Task: estimate the r²SCAN+rVV10 result for a gain peak (mostly the O-H stretch of OH bonded to Si) in the infrared difference spectrum (after less before, reacting groups only, field normal to the surface, 20 cm-1 line width) of the step O-H* + RuCpEt(CO)2 → O-Ru(C5H5)(CO)2* + C2H6 on OH-terminated α-cristobalite SiO₂(101) with 4.9 single Si-OH groups per nm² (1.6 nm² surface cell) (remark: not checked against measurements; the product may have lower forms).
Answer: infrared intensity gained (per cell, as that of one line of the same height) 5.7 km/mol

Task: estimate the r²SCAN+rVV10 result for a gain peak (mostly the antisymmetric deformation of CH3 bonded to N) in the infrared difference spectrum (after less before, reacting groups only, field normal to the surface, 20 cm-1 line width) of the step SiMe3(NMe2) → SiMe3* + NMe2* on Si(100)-p(2×2) (clean, buckled dimers) (1.2 nm² surface cell) (remark: not checked against measurements; the product may have lower forms).
Answer: infrared intensity gained (per cell, as that of one line of the same height) 4.2 km/mol

Q: What does r²SCAN+rVV10 give for a gain peak (mostly the umbrella of CH3 bonded to two Ru) in the infrared difference spectrum (after less before, reacting groups only, field normal to the surface, 20 cm-1 line width) of the step AlMe3 → AlMe2* + Me* on bare Ru(0001) (1.0 nm² cell) (remark: not checked against measurements; the product may have lower forms)?
A: The infrared intensity gained (per cell, as that of one line of the same height) is 2.8 km/mol.